At the r2SCAN+rVV10 level, YBrCl<sub>2</sub> [C2/m] shows a hole density of states mass of 2.2 m_e, an effective density of valence states at 300 K of 8e+19 per cm³ and a distance to the next valence band of 0.05 eV. At the r2SCAN+rVV10 level, C9H6DyN3O7 [#2] shows a hole density of states mass of 11 m_e, an effective density of valence states at 300 K of 8.6e+20 per cm³ and a distance to the next valence band of 0.02 eV. According to r2SCAN+rVV10, CdS<sub>6</sub>I<sub>2</sub> [C2/m] has a hole density of states mass of 7.0 m_e, an effective density of valence states at 300 K of 4.7e+20 per cm³ and a distance to the next valence band of 0.21 eV. At the r2SCAN+rVV10 level, MgAtBr [C2/m] shows a hole density of states mass of 2.9 m_e, an effective density of valence states at 300 K of 1.2e+20 per cm³ and a distance to the next valence band of 0.33 eV. According to r2SCAN+rVV10, MnSbSe<sub>2</sub>I [C2/m] has a hole density of states mass of 2.4 m_e, an effective density of valence states at 300 K of 9.2e+19 per cm³ and a distance to the next valence band of its spin of 0.02 eV. According to r2SCAN+rVV10, PtO<sub>2</sub> (platinic oxide) [Cmce] has a hole density of states mass of 19 m_e, an effective density of valence states at 300 K of 2.1e+21 per cm³ and a distance to the next valence band of 0.00 eV. According to r2SCAN+rVV10, PbCdI2Br2 [C2/m] has a hole density of states mass of 1.6 m_e, an effective density of valence states at 300 K of 5e+19 per cm³ and a distance to the next valence band of 0.10 eV. At the r2SCAN+rVV10 level, RhTeAt [C2/m] shows a hole density of states mass of 1.9 m_e, an effective density of valence states at 300 K of 6.4e+19 per cm³ and a distance to the next valence band of 0.36 eV. According to r2SCAN+U+rVV10, Ce<sub>2</sub>NiF<sub>10</sub>·8H<sub>2</sub>O [P2<sub>1</sub>/c] has a hole density of states mass of 8.3 m_e, an effective density of valence states at 300 K of 6e+20 per cm³, a distance to the next valence band of its spin of 0.00 eV and a distance to the valence top of the other spin of 0.06 eV. At the r2SCAN+rVV10 level, C<sub>4</sub>H<sub>5</sub>CdN<sub>2</sub>O<sub>4</sub>P [P2<sub>1</sub>/c] shows a hole density of states mass of 2.7 m_e, an effective density of valence states at 300 K of 1.1e+20 per cm³ and a distance to the next valence band of 0.06 eV. At the r2SCAN+rVV10 level, BiTl<sub>4</sub>Cl<sub>7</sub> [C2/m] shows a hole density of states mass of 2.5 m_e, an effective density of valence states at 300 K of 9.9e+19 per cm³ and a distance to the next valence band of 0.31 eV. At the r2SCAN+rVV10 level, Pd2S3 [Pmmn] shows a hole density of states mass of 1.2 m_e, an effective density of valence states at 300 K of 3.3e+19 per cm³ and a distance to the next valence band of 0.70 eV. According to r2SCAN+rVV10, InBrCl<sub>2</sub> [P-1] has a hole density of states mass of 7.6 m_e, an effective density of valence states at 300 K of 5.3e+20 per cm³ and a distance to the next valence band of 0.00 eV. At the r2SCAN+rVV10 level, RuZn<sub>2</sub>Cl<sub>8</sub> [P-1] shows a hole density of states mass of 6.9 m_e, an effective density of valence states at 300 K of 4.6e+20 per cm³ and a distance to the next valence band of its spin of 0.38 eV. At the r2SCAN+U+rVV10 level, CoO<sub>2</sub>F<sub>2</sub> [P2/c] shows a hole density of states mass of 31 m_e, an effective density of valence states at 300 K of 4.3e+21 per cm³ and a distance to the next valence band of its spin of 0.00 eV. According to r2SCAN+rVV10, InSnF3 [Cmcm] has a hole density of states mass of 3.4 m_e, an effective density of valence states at 300 K of 1.6e+20 per cm³ and a distance to the next valence band of 0.00 eV. At the r2SCAN+rVV10 level, AsS (arsenic(II) sulfide) [Pbcn] shows a hole density of states mass of 1.4 m_e, an effective density of valence states at 300 K of 4.1e+19 per cm³ and a distance to the next valence band of 0.00 eV. At the r2SCAN+rVV10 level, HgCa<sub>2</sub>Cl<sub>6</sub> [C2/m] shows a hole density of states mass of 5.8 m_e, an effective density of valence states at 300 K of 3.5e+20 per cm³ and a distance to the next valence band of 0.00 eV. According to r2SCAN+rVV10, PaBiS<sub>4</sub> [C2/m] has a hole density of states mass of 0.92 m_e, an effective density of valence states at 300 K of 2.2e+19 per cm³ and a distance to the next valence band of 0.54 eV. At the r2SCAN+rVV10 level, RuAg<sub>2</sub>Br<sub>4</sub>F<sub>2</sub> [C2/m] shows a hole density of states mass of 6.0 m_e, an effective density of valence states at 300 K of 3.7e+20 per cm³ and a distance to the next valence band of its spin of 0.18 eV. According to r2SCAN+rVV10, YPrNBr<sub>3</sub> [C2/m] has a hole density of states mass of 6.6 m_e, an effective density of valence states at 300 K of 4.2e+20 per cm³ and a distance to the next valence band of 0.37 eV. At the r2SCAN+rVV10 level, PaYS<sub>4</sub> [C2/m] shows a hole density of states mass of 1.1 m_e, an effective density of valence states at 300 K of 2.9e+19 per cm³ and a distance to the next valence band of 0.77 eV. According to r2SCAN+U+rVV10, VCaBr<sub>4</sub> [C2/m] has a hole density of states mass of 5.2 m_e, an effective density of valence states at 300 K of 2.9e+20 per cm³ and a distance to the next valence band of its spin of 0.16 eV. According to r2SCAN+rVV10, MnSb2N4H8S4 [C2/c] has a hole density of states mass of 6.7 m_e, an effective density of valence states at 300 K of 4.4e+20 per cm³ and a distance to the next valence band of its spin of 0.02 eV. At the r2SCAN+rVV10 level, Hg<sub>3</sub>RbCl<sub>7</sub> [C2/m] shows a hole density of states mass of 5.2 m_e, an effective density of valence states at 300 K of 3e+20 per cm³ and a distance to the next valence band of 0.08 eV. At the r2SCAN+rVV10 level, C26H36N4O8Zn [P-1] shows a hole density of states mass of 5.0 m_e, an effective density of valence states at 300 K of 2.8e+20 per cm³ and a distance to the next valence band of 0.08 eV. At the r2SCAN+U+rVV10 level, MnHClF2 [P21/m] shows a hole density of states mass of 9.6 m_e, an effective density of valence states at 300 K of 7.5e+20 per cm³ and a distance to the next valence band of its spin of 0.00 eV. At the r2SCAN+rVV10 level, MgAsS<sub>2</sub>Br [C2/m] shows a hole density of states mass of 3.9 m_e, an effective density of valence states at 300 K of 1.9e+20 per cm³ and a distance to the next valence band of 0.08 eV. At the r2SCAN+rVV10 level, C<sub>14</sub>H<sub>10</sub>CdN<sub>6</sub>S<sub>2</sub> [P-1] shows a hole density of states mass of 2.1 m_e, an effective density of valence states at 300 K of 7.5e+19 per cm³ and a distance to the next valence band of 0.10 eV. According to r2SCAN+rVV10, TcCd<sub>2</sub>Br<sub>8</sub> [C2/m] has a hole density of states mass of 6.2 m_e, an effective density of valence states at 300 K of 3.9e+20 per cm³ and a distance to the next valence band of its spin of 0.07 eV. At the r2SCAN+rVV10 level, YSeCl [Pmmn] shows a hole density of states mass of 1.5 m_e, an effective density of valence states at 300 K of 4.6e+19 per cm³ and a distance to the next valence band of 0.13 eV. At the r2SCAN+rVV10 level, Zn<sub>4</sub>P<sub>6</sub>S<sub>18</sub> [C2/m] shows a hole density of states mass of 2.9 m_e, an effective density of valence states at 300 K of 1.2e+20 per cm³ and a distance to the next valence band of 0.09 eV.